DFT results

According to r²SCAN and r²SCAN+rVV10, GeO in Imm2 has a maximum polar-mode LO frequency ω<sub>LO</sub> of 697 1/cm.
According to DFT-r2SCAN, K3MoO3(PO4) in C2/m has a maximum polar-mode LO frequency ω<sub>LO</sub> of 1184 1/cm.
At the r²SCAN+U and HSE06 level, AgCrCuF<sub>6</sub> in C2/c shows a maximum polar-mode LO frequency ω<sub>LO</sub> of 619 1/cm.
At the r²SCAN+U and HSE06 level, MgMnO<sub>4</sub>Si olivine shows a maximum polar-mode LO frequency ω<sub>LO</sub> of 1055 1/cm.
According to DFT-r2SCAN, FSeY in Cmcm has a maximum polar-mode LO frequency ω<sub>LO</sub> of 411 1/cm.
According to r²SCAN and r²SCAN+rVV10, As<sub>4</sub>Ba<sub>2</sub>In<sub>2</sub>Sr in C2/m has a maximum polar-mode LO frequency ω<sub>LO</sub> of 231 1/cm.
According to r²SCAN+U and HSE06, CaNi<sub>2</sub>O<sub>4</sub> in P2/c has a maximum polar-mode LO frequency ω<sub>LO</sub> of 687 1/cm.
At the DFT-r2SCAN level, BaTa2F12 in P1 shows a maximum polar-mode LO frequency ω<sub>LO</sub> of 720 1/cm.
According to r²SCAN and r²SCAN+rVV10, In<sub>2</sub>MgS<sub>2</sub>Se<sub>2</sub> in R-3m has a maximum polar-mode LO frequency ω<sub>LO</sub> of 398 1/cm.
At the r²SCAN and r²SCAN+rVV10 level, Al<sub>2</sub>Se<sub>3</sub>TeZn in P1 shows a maximum polar-mode LO frequency ω<sub>LO</sub> of 388 1/cm.
At the r²SCAN and r²SCAN+rVV10 level, HgRb<sub>2</sub>SnTe<sub>4</sub> in I-42m shows a maximum polar-mode LO frequency ω<sub>LO</sub> of 196 1/cm.
According to DFT-r2SCAN, N<sub>2</sub>W in P6<sub>4</sub>22 has a maximum polar-mode LO frequency ω<sub>LO</sub> of 1079 1/cm.
At the DFT-r2SCAN level, P<sub>3</sub>Ru in P-1 shows a maximum polar-mode LO frequency ω<sub>LO</sub> of 508 1/cm.
According to r²SCAN and r²SCAN+rVV10, chalcopyrite AlCuTe<sub>2</sub> has a maximum polar-mode LO frequency ω<sub>LO</sub> of 334 1/cm.
According to DFT-r2SCAN, Sr₃ErRhO₆ in R3̄c has a maximum polar-mode LO frequency ω<sub>LO</sub> of 604 1/cm.
According to r²SCAN+U and HSE06, O<sub>5</sub>PSrV in C2/c has a maximum polar-mode LO frequency ω<sub>LO</sub> of 1099 1/cm.
According to r²SCAN and r²SCAN+rVV10, Br<sub>6</sub>Pb<sub>2</sub>Pd in P2<sub>1</sub>/c has a maximum polar-mode LO frequency ω<sub>LO</sub> of 250 1/cm.
According to DFT-r2SCAN, Ni2W(CN)8 in I4/mcm has a maximum polar-mode LO frequency ω<sub>LO</sub> of 2237 1/cm.
At the r²SCAN and r²SCAN+rVV10 level, kawazulite (Bi<sub>2</sub>SeTe<sub>2</sub>) shows a maximum polar-mode LO frequency ω<sub>LO</sub> of 158 1/cm.
According to DFT-r2SCAN, MgZnS2 in R3m has a maximum polar-mode LO frequency ω<sub>LO</sub> of 415 1/cm.
At the r²SCAN+U and HSE06 level, 1:2 ordered perovskite NiO<sub>9</sub>Sr<sub>3</sub>Ta<sub>2</sub> shows a maximum polar-mode LO frequency ω<sub>LO</sub> of 878 1/cm.
According to r²SCAN+rVV10 and PBEsol+U, BiBrMnSe<sub>2</sub> in Pnma has a maximum polar-mode LO frequency ω<sub>LO</sub> of 228 1/cm.
According to DFT-r2SCAN, In2S3 in R-3c has a maximum polar-mode LO frequency ω<sub>LO</sub> of 321 1/cm.
According to r²SCAN and r²SCAN+rVV10, BaCuSe<sub>3</sub>Y in Cmcm has a maximum polar-mode LO frequency ω<sub>LO</sub> of 244 1/cm.